Computed values

the reaction SiH4* → SiH3* + H* on Ni/Si-terminated NiSi(111) precovered with 1.9 (Cp) per nm² (1.54 nm² of surface per periodic cell) was studied in rev-vdW-DF2 (remark: this method missed its lab check on clean surfaces' barriers; the surface itself rearranges), where its activation energy (E$_{a}$) relative to the adsorbed reactant state equals 0.02 eV, its reverse reaction barrier with respect to separately adsorbed products equals 1.24 eV and its transition-state energy relative to the gas-phase reactant equals -0.24 eV.
Within HSE06 on r2SCAN geometries, an In atom (neighbours O at 2.09, 2.11, 2.13, 2.16 and 2.19 Å; nearest metal Zn at 3.03 Å; 4.77 Å from the defect) at an O vacancy (charge +1; the missing O was bonded to 2 Ga and 1 Zn; nearest metals Ga at 1.7 Å, Zn at 2.0 Å, Ga at 2.3 Å, Zn at 3.0 Å and In at 3.1 Å) in a-In–Ga–Zn–O with cation ratio In:Ga:Zn = 2:1:2 (remark: not checked against measurements; a learned potential made the glass; it may ionize in a larger cell; this method's Ga and In couplings were 30 to 70% too small in two measured radicals; the isotropic part lacks core polarization; this form is never the stable one in HSE06) is found to have a ¹¹⁵In isotropic hyperfine coupling constant of 195 MHz, a weakest principal hyperfine coupling to the indium-115 nucleus of 191 MHz, a principal value of A(¹¹⁵In) with the second-largest magnitude of 191 MHz and an A$_{max}$(¹¹⁵In) (hyperfine principal value of largest magnitude) of 204 MHz.
Within harmonic transition-state theory on optB88-vdW//rev-vdW-DF2, the reaction MoOCl4* → MoCl4* + O* on Mo(110) precovered with 8.0 Cl per nm² (1.12 nm² cell) (remark: the same calculation in rev-vdW-DF2 missed its lab check on clean surfaces' barriers; the layer rearranges into a higher form than its reference, and a lower one may exist; any barrier to entering the layer is left out; may be too fast, as any rise to the separated fragments isn't counted) is found to have a log10 of the reactive sticking probability at 300 °C, assuming no blocking by the layer of 0.0.
a single Al atom on freestanding graphene with a four-atom vacancy (one C atom and its three neighbours missing) was studied in HSE06+rVV10 on r2SCAN+rVV10 geometries (remark: not checked against measurements; leaving the opening costs more), where its through-sheet diffusion barrier from where the atom lands equals 0.98 eV and its through-plane migration barrier across the sheet from the deepest site equals 0.85 eV.
Within r2SCAN+rVV10, monoclinic (P21/c) Hf0.5Zr0.5O2 with La on 12.5% of the cation sites, Si on 6.25% of the cation sites and compensating vacancies on 3.12% of the O sites (stress-free, one quasi-random Hf13Zr13La4Si2O62 cell) is found to have a mean static relative permittivity at constant strain of 19.4, a smallest principal component of the clamped static dielectric tensor of 17.3, an intermediate principal static dielectric constant at constant strain of 19.4 and a largest principal low-frequency dielectric constant, clamped (fixed strain) of 21.5.
Within r2SCAN+rVV10, a slab model of the monoclinic Hf$_{0.5}$Zr$_{0.5}$O$_{2}$ (010) surface (P21/c, free-standing, 6 cation layers) (Hf/Zr alternating plane by plane, ε$_{xx}$ = ε$_{yy}$ = +3%, unpassivated) (remark: not checked against measurements; the k-mesh can miss a band edge) is found to have an ionization energy (IE) on the side with the higher vacuum energy of 7.91 eV, a lower of the two faces' vacuum levels minus the valence band edge energy of 7.84 eV, a depth of the conduction band minimum below the higher of the two surface vacuum levels of 3.94 eV, an electron affinity of the surface with the lower vacuum level of 3.86 eV and a theoretical band-gap energy (counting any surface states) of 3.97 eV.
Within ωB97M-V//ωB97X-D3(BJ), gaseous GeO(OH) (name: hydroxooxogermanium) (remark: spin-contaminated) is found to have a cation relaxation energy (E$_{relaxed}$ − E$_{neutral}$ geometry) of -1.15 eV.
In/TiN(100) (single adatom, bare surface) was studied in RPBE (remark: the same calculation in r2SCAN+rVV10 missed its lab check on metal adatoms; the program warned about an electronic state), where its atomic adsorption energy with respect to the isolated atom (negative means binding) equals -1.141 eV.
the gas-phase reaction MoO2Br2 + Si(OH)(CH3)(OSiH3)2 → MoO(OSi(CH3)(OSiH3)2)(OH)Br2 (second reactant: a molecular model of a silanol beside a methyl; surface modeled: a low-k organosilicate) was studied in transition-state theory with Eckart tunneling on ωB97M-V//ωB97X-D3(BJ) (remark: not checked against measurements), where its log10 of the high-pressure-limit rate constant (cm³ molecule⁻¹ s⁻¹) at 100 °C equals -26.0, its log10 of the high-pressure-limit rate constant (cm³ molecule⁻¹ s⁻¹) at 200 °C equals -24.3, its log10 of the high-pressure-limit rate constant (cm³ molecule⁻¹ s⁻¹) at 300 °C equals -23.2 and its log10 of the high-pressure-limit rate constant (cm³ molecule⁻¹ s⁻¹) at 400 °C equals -22.3.
Within PBE0-D3(BJ), the gas-phase reaction TaCpCl4 → TaCl4 + Cp is found to have a min. d(Ta-C) to the dissociating ligand, reactant structure of 2.403 Å, a maximum Ta-C distance to the leaving ligand in the reactant of 2.422 Å, a total WMBO to the leaving ligand of 1.51, a Bader fragment charge of the leaving ligand before dissociation of -0.18 e and an electronic dissociation energy with fragments kept at their geometries in the reactant of 474 kJ mol⁻¹.
the Mo/TiN/Mo sandwich with bcc (110) leads and ~10 Å of melt-quenched TiN (lowest-energy of 3 small samples, layers listed bottom to top, close-packed rows parallel) was studied in PBEsol + Landauer transport (remark: the same calculation in r2SCAN missed its lab check on sharp joins of pure metals; a learned potential made the glass; the film has reacted with the leads; its magnetic state is unsure), where its spin-up resistance-area product equals 7.56 fΩ m² and its specific resistance of the spin-down channel equals 7.56 fΩ m².
Within transition-state theory on rev-vdW-DF2//r2SCAN+rVV10, the etch step PF3(g) → F (on 1 In and 1 Zn) + PF2 (on 1 O) (PF3 breaking its P-F bond) on amorphous InGaZnO$_{4}$ with no adsorbates or capping groups (computational cell spanning 1.16 nm² in the surface plane) (remark: not checked against measurements; one patch of a glass that a learned potential made) is found to have a log₁₀ of the barrier-crossing rate (s⁻¹ per free site) from the gas phase at 25 °C and 1 Torr of 2.4, a log₁₀ of the barrier-crossing rate (s⁻¹ per free site) from the gas phase at 250 °C and 1 Torr of 1.6, a log₁₀ of the barrier-crossing rate (s⁻¹ per free site) from the gas phase at 600 °C and 1 Torr of 1.3, a log10 of the rate constant in s⁻¹ for reaction from the adsorbed state at 25 °C of 4.7, a log10 of the rate constant in s⁻¹ for reaction from the adsorbed state at 250 °C of 7.5 and a log10 of the rate constant in s⁻¹ for reaction from the adsorbed state at 600 °C of 9.0.
Within r2SCAN+rVV10, polar orthorhombic (Pca21) HfO2 with Ba on 3.12% of the cation sites and compensating vacancies on 1.56% of the O sites ((001) film at +2% biaxial strain, one quasi-random Hf31BaO63 cell, lowest unconstrained path found for polarization reversal in 32 formula units) (remark: not checked against measurements; the path passes a structure below both polar states; its saddle is one of uniform reversal) is found to have a ferroelectric switching barrier of 23.4 meV per formula unit.
Within scalar-relativistic r2SCAN, an isolated pair of neutral Ga and Cs atoms (lowest electronic state found, relative to the separate atoms) (remark: not checked against measurements) is found to have an E$_{int}$ at R = 0.3 Å of 10065.0 eV, an E$_{int}$ at R = 0.35 Å of 6804.3 eV, an E$_{int}$ at R = 0.4 Å of 4766.9 eV, an E$_{int}$ at R = 0.45 Å of 3349.5 eV, an E$_{int}$ at R = 0.5 Å of 2414.9 eV and an E$_{int}$ at R = 0.6 Å of 1356.1 eV.
Within rev-vdW-DF2, an ordered monolayer of the phosphonic acid C8H19O3P (R-PO(OH)2 → RPO3H* + H*, R = octyl, H* on a surface anion) on bare monoclinic ZrO2(-111) (4.51 molecules per nm², 2 per cell) (remark: this kind of calculation missed its lab check; such tilts were far too large; a proton has passed between the heads, so the equation gives their average form) is found to have an average tail tilt angle from the surface normal of 17 °.
Within ωB97X-D3(BJ), gaseous OsH(O)3(OH) (remark: a species has a lower, rearranged form) is found to have a permanent dipole moment of 0.72 D.
Ca$_{3}$Ag$_{8}$ (space group Im-3m) (r2SCAN-relaxed structure) was studied in LAK + Boltzmann transport with a constant relaxation time (remark: the same calculation in r2SCAN missed its lab check on Hall coefficients for a constant mean free path), where its low-field Hall coefficient R$_{0}$ at T = 295 K equals -4.82 ×10⁻¹⁰ m³/C.
The intrinsic stacking fault on (111) in ZnSe (zinc monoselenide) (space group F-43m) (compressed by 3% perpendicular to the plane, with the work term for that constant stress included) was studied in r2SCAN (remark: not checked against measurements), where its fault energy per unit area equals 29.3 mJ/m².
Within BEEF-vdW on rescaled rev-vdW-DF2 geometries, one Ru dopant at a first-layer Ir lattice site of the Ir(111) slab (remark: the same calculation in rev-vdW-DF2 missed its lab check on pure metals) is found to have a substitutional energy of Ru at the Ir site (μ_Ru and μ_Ir from the pure solids) of 0.09 eV and an energy of segregation from the corresponding site 4.4 Å deep to this site (negative if favorable) of 0.26 eV.
the deformation-type (intrinsic) stacking fault on (111) in a random fcc Cu$_{0.917}$Au$_{0.083}$ alloy (segregation-free) was studied in RPBE on r2SCAN geometries (remark: the same calculation in r2SCAN missed its lab check), where its stacking fault energy (SFE) equals 37.3 mJ/m².
Within r2SCAN, O trapped at a vacancy of Si in Ni$_{3}$Si (trinickel silicide) (space group Pm-3m) (relative to the defect-free crystal, O adjacent to 4 Ni, H$_{2}$O as O source and H$_{2}$ as by-product, pure Si as reservoir for the removed Si) (remark: not checked against measurements) is found to have an energy of solution ΔE$_{sol}$ (ZPE not included) of 5.76 eV and a zero-point-corrected energy of solution ΔE$_{sol}$ of 5.52 eV.
the gas-phase dissociation Si(NH2)(OMe)2⁻ → Si(OMe)2 + NH2⁻ was studied in ωB97M-V//ωB97X-D3(BJ) (remark: not checked against measurements), where its 0 K dissociation energy equals 2.95 eV.
An O atom (bonded to 2 In and 2 Zn; 3.56 Å from the defect) at an O vacancy holding one H (charge -1; as H on metal; the missing O was bonded to 3 Ga; nearest metals In at 1.6 Å, Zn at 1.7 Å, In at 2.6 Å, Ga at 2.7 Å and Zn at 3.9 Å) in amorphous In-Ga-Zn oxide (In:Ga:Zn = 1:2:1) was studied in LAK on r2SCAN geometries (remark: such values missed their lab check; a learned potential made the glass; metals trap two of the electrons, and in HSE06 such forms are almost never as stable as charge +1), where its NQCC C_Q for ¹⁷O equals 3.41 MHz.
Within ωB97M-V//ωB97X-D3(BJ), gaseous Zr(OH) (name: hydroxozirconium) is found to have a Zr 4d character of the added electron's orbital in the geometry-optimised anion of 93 %, a residual weight of the relaxed anion's extra-electron orbital after projecting out the occupied free-atom shells of 7 % and an excess-electron orbital RMS radius (optimised anion) of 1.6 Å.